DFT results

Calculations on Rh2MgCaO2 [Fmmm] with DFT (PBEsol) yield a lowest optical phonon at the zone centre (negative if imaginary) of -175.5 cm⁻¹.

Calculations on IrRu7 [Fm-3m] with DFT (PBEsol) yield a phonon-limited resistivity at 300 K of 8 μΩ cm.

With DFT (PBEsol), we obtain for Al3InP2Sb2 [Cm] a lowest optical phonon at the zone centre (negative if imaginary) of 49.00 cm⁻¹.

Calculations on Hg3Cd3S2Se4 [P-3m1] with r2SCAN meta-GGA yield a lowest optical phonon at the zone centre (negative if imaginary) of -86.60 cm⁻¹.

With r2SCAN meta-GGA, we obtain for PtSrSi3 [I4mm] a volume of 18 Å³/atom.

Calculations on Ga2AlP2Sb [Cm] with HSE06 hybrid DFT yield a calculated smallest direct gap of 1.506 eV.

With r2SCAN meta-GGA, we obtain for ScKSe2 [R3m] a static dielectric constant of 14.

Calculations on CO2 [C2221] with DFT (PBEsol) yield a calculated smallest direct gap of 6.986 eV.

With DD-r2SCANH, we obtain for HfSn2S6 [R-3] (at 2 GPa) a calculated smallest direct gap of 2.040 eV.

Calculations on MgCN2 [P63/mmc] (+0.75% shear, axes [1-100] and [11-20]) with r2SCAN meta-GGA (remark: without LO-TO splitting) yield a highest zone-center phonon frequency of 2317 cm-1.

Calculations on Bi3InAg4Sb4 [Pm] with optB88-vdW yield a volume of 26 Å³/atom.

Calculations on Ni3PtSr2 [R-3m] with MACE-MPA-0 (machine-learned potential) yield a volume of 18 Å³/atom.